Q: What does DFT (LDA) give for NiNbP2 in No. 194?
A: The density of states within about 0.4 eV of the Fermi energy is 0.389 states/eV per atom.

Task: estimate the optB86b-vdW result for Fe11AgGe4 in No. 215.
Answer: density of states within about 0.4 eV of the Fermi energy 0.862 states/eV per atom, electron spin polarization in an energy window around EF -25.62 % and largest local spin magnetic moment μ_spin 2.526 μB

Q: What does r²SCAN+SOC give for a substitutional Sn impurity at the Sb site (5-fold site) in CuTi2Sb3 in No. 115 (1 out of 12)?
A: The density of states within about 0.4 eV of the Fermi energy is 0.688 states/eV per atom.

Task: estimate the r²SCAN+SOC result for La2Cr2CSi2 in I4/mmm.
Answer: density of states within about 0.4 eV of the Fermi energy 0.743 states/eV per atom

Q: What does DFT (LDA) give for NbRuAl2 in No. 123?
A: The density of states within about 0.4 eV of the Fermi energy is 0.570 states/eV per atom.

Task: estimate the DFT-HSE06 result for a substitutional Ca impurity at the Mg site in MgWRh6 in No. 123 (1 out of 4).
Answer: density of states within about 0.4 eV of the Fermi energy 0.537 states/eV per atom

Task: estimate the DFT-r2SCAN result for a substitutional Zn impurity at the Au site in Sc3CoAu2 in No. 123 (12.5% Zn substitution).
Answer: density of states within about 0.4 eV of the Fermi energy 0.594 states/eV per atom, electron spin polarization in an energy window around EF 8.15 % and largest local spin magnetic moment μ_spin 1.434 μB

Q: What does DFT-PBEsol give for Ti3TaAl8 in No. 38?
A: The density of states within about 0.4 eV of the Fermi energy is 0.445 states/eV per atom.

Task: estimate the TASK result for Ru7IrSi8 in Fmmm (remark: doubtful).
Answer: density of states within about 0.4 eV of the Fermi energy 0.409 states/eV per atom

Task: estimate the mBEEF result for a substitutional P impurity at the N site (site 2 of 6) in Nb5V2CN6 in No. 156 (16.7% P substitution).
Answer: density of states within about 0.4 eV of the Fermi energy 0.321 states/eV per atom

Q: What does DFT-PBEsol give for a neutral vacant Sb site in Sr5Ge2Sb in No. 69 (32-atom simulation cell)?
A: The density of states within about 0.4 eV of the Fermi energy is 0.403 states/eV per atom.

Q: What does DFT-HSE06 give for a substitutional Cu impurity at the Ni site in HfNi2Si2 in No. 139 (10% Cu substitution)?
A: The density of states within about 0.4 eV of the Fermi energy is 0.330 states/eV per atom.

Q: What does MS0 give for TiWCr2N2 in No. 99?
A: The density of states within about 0.4 eV of the Fermi energy is 0.390 states/eV per atom.

Task: estimate the optPBE-vdW result for a substitutional As impurity at the Si site (5-fold site) in Ca2Pt4GaSi3 in No. 21 (1 out of 9).
Answer: density of states within about 0.4 eV of the Fermi energy 0.415 states/eV per atom

Q: What does HSEsol give for a substitutional Li impurity at the Ag site in PtAgCu8Al2 in No. 1 (1 out of 4)?
A: The density of states within about 0.4 eV of the Fermi energy is 0.221 states/eV per atom.

Q: What does DFT-r2SCAN give for ScHf6N8 in No. 225?
A: The density of states within about 0.4 eV of the Fermi energy is 0.152 states/eV per atom.